Calculated properties

Q: What does r2SCAN give for the Na<sub>Zn</sub> defect in chalcopyrite ZnSnAs<sub>2</sub> (1 in every 8 substituted)?
A: The unit-cell parameter a is 5.887 Å, the cell length c is 11.90 Å, the average distance from the impurity site to the 4 nearest atoms is 2.684 Å and the change in average atomic volume is 1.928 %.

Task: estimate the HSE06+D3(BJ) result for the neutral Se<sub>Pt</sub> defect (next to 3 S and 3 Se) in TiPt<sub>2</sub>S<sub>3</sub>Se<sub>3</sub> (No. 8) (27 atoms per supercell, pure elements as reference) (remark: doubtful: it includes the strain energy of another functional's geometry).
Answer: formation energy 2.0 eV

Task: estimate the SevenNet-0 (machine-learned potential) result for LiCu<sub>3</sub>ZrSe<sub>4</sub> (No. 215).
Answer: volume per atom 22 Å³ per atom

Q: What does r2SCAN give for the (100) surface plane of VCo<sub>5</sub> (No. 65) (d<sub>slab</sub> = 8.7 Å) (remark: doubtful)?
A: The near-Fermi-level density of states (DOS, window half-width ≈ 0.2 eV) is 0.793 states/eV per atom, the spin polarization ratio near the Fermi energy is -45.75 % and the maximum spin magnetic moment on a single atom is 1.951 μB.

Q: What does HSE06 give for a neutral K interstitial in K2NiBr5 (I4mm) (32-atom cell) (remark: doubtful: the run may have ended in a false, metastable or unconverged electronic or spin state)?
A: The calculated highest occupied to lowest unoccupied eigenvalue gap is 0.000 eV and the maximum spin magnetic moment on a single atom is 1.435 μB.

In the lab, Rb2Te (phase not stated) shows a band gap of 3.3 eV.
Q: What does HSE06 give for alpha-Rb<sub>2</sub>Te (No. 62)?
A: The calculated bandgap energy is 2.5 eV.

Task: estimate the MACE-MPA-0 (machine-learned potential) result for the (100) surface of MgGaAs (C2) (3.7 Å film) (remark: doubtful).
Answer: γ<sub>surf</sub> 0.4 J m-2

Q: What does HSE06+D3(BJ) give for the Sb<sub>S</sub> defect (site 2 of 3) in Ta<sub>3</sub>MoS<sub>6</sub>Se<sub>2</sub> (No. 44) (1 in every 12 substituted)?
A: The substitutional energy is 2.6 eV.